{"formula": "hydroxylated monoclinic ZrO2(-111), with 4.5 bridging OH per nm²", "case": "surface Zr atom (bonded to 6 O, and to I of the adsorbate; 1.8 Å below the adsorbate-free surface's top heavy atom; one of 2 alike) beside reacted SiH2I2 (split into SiH2 (on O and Zr), I (on Zr) and I (with no bond to the surface)), coverage 0.75 per nm²", "xc": "r2SCAN ΔSCF on r2SCAN+rVV10 geometries", "remark": "its lab check passed, but had no case like this; other products may be lower; less sure for a transition metal in a compound", "Zr 3d5/2 binding energy shift relative to the substrate peak [eV]": 0.17, "Zr 3d5/2 core-level shift excluding final-state screening, relative to the same line of the substrate [eV]": 0.23, "Zr 3d5/2 core-level shift from the substrate line (final-state part only) [eV]": -0.06}
{"formula": "α-cristobalite SiO2(101) with 4.9 single silanols per nm²", "case": "Zr atom (in C4H13N2Zr; bonded to H and 2 N, and to 2 O of the surface) of the adsorbed product of the step O-Zr(NMe2)3* → O-ZrH(NMe2)2* + MeN=CH2 (earlier: Zr(NMe2)4 binds at O-H and loses NMe2 as HNMe2), coverage 0.61 per nm²", "xc": "PBEsol ΔSCF on r2SCAN+rVV10 geometries", "remark": "not checked against measurements; the product may have lower forms; less sure for a transition metal in a compound", "core-level Zr 3d5/2 binding-energy shift (relative to Zr bonded to 4 N in gaseous Zr(NMe2)4) [eV]": 0.91}